Calculated properties

Within PBE, a slab model of the (111) surface of Cu (about 8 Å thick) is found to have a theoretical band gap of 0.00 eV. Within PBEsol, monoclinic ordered In₀.₄Ga₀.₆P₀.₄As₀.₆ (Cm, no. 8) is found to have a hole mass (harmonic mean over directions) of 0.075 m_e and an energy of mixing from Ga5P2As3 and In5P2As3 in the Imm2 structure of 13.57 meV/atom. Within PBEsol, a sheet of BN is found to have an ionization potential of 5.89 eV. Pb5Sn2S4Se3 (C2) was studied in PBE, where its theoretical gap between filled and empty levels equals 0.000 eV. The (0001) surface of TaGeSi (P3212) (11.1 Å film) was studied in r2SCAN (remark: doubtful: it includes the strain energy of another functional's geometry), where its surface energy equals 2.16 J/m². Within MACE-MPA-0+D3(BJ) (machine-learned potential), a neutral S vacancy in WMoS2Se2 (P-6m2) (24-atom cell, from the pure elements) is found to have a formation energy of 3.58 eV. Within optB88-vdW, the neutral nitrogen vacancy (VN) (site 2 of 3) in monoclinic Hf₅N₅O₂ (C2/m, no. 12) (36-atom cell) is found to have a density of states within about 0.4 eV of the Fermi level of 0.138 states/eV per atom. a (11-20)-oriented hexagonal Cu₂CdSn surface (P-6m2, no. 187) (6.3 Å film) was studied in PBE, where its mean distance to the nearest neighbour equals 2.577 Å, its distance between the film's outermost nuclei equals 4.168 Å and its shortest distance between two atoms equals 2.473 Å. A slab model of the (10-10) surface of PtSb (about 11 Å thick, with Sn for the outermost Sb) was studied in revPBE, where its density of states within about 0.2 eV of the Fermi level equals 0.485 states/eV per atom. hexagonal Ir₁₁Ni (P-6m2, no. 187) was studied in PBEsol, where its density of states within about 0.4 eV of the Fermi level equals 1.304 states/eV per atom. Within PBEsol, a (100)-oriented tetragonal AlB₂N₃ surface (I-4m2, no. 119) (4.1 Å film) is found to have an electron affinity of 5.27 eV. AgAlO2 (P63/mmc) was studied in MACE-MPA-0 (machine-learned potential), where its formation energy equals -2.09 eV per atom. Within PET-OMat-S (machine-learned potential), a neutral Si vacancy (next to 3 Mo, 5 Si and 2 W) in MoWSi4 (Cmmm) (36-atom cell, from the pure elements) is found to have a formation energy of 2.13 eV. Within MACE-MPA-0+D3(BJ) (machine-learned potential), a substitutional arsenic impurity at the phosphorus site (AsP) in trigonal Pd₃P₂S₈ (P-3m1, no. 164) (1 in 4) is found to have a substitution energy of 1.16 eV. Within PET-OMat-S (machine-learned potential), a substitutional germanium impurity at the silicon site (GeSi) in tetragonal CoNiSi₄ (P4/mmm, no. 123) (under -1% of biaxial strain in the (001) plane, 1 in 16) is found to have a substitution energy of 0.62 eV. Within rSCAN, SnSi3 (Fmm2) (remark: doubtful: it includes the strain energy of another functional's geometry) is found to have a formation energy of 0.22 eV per atom.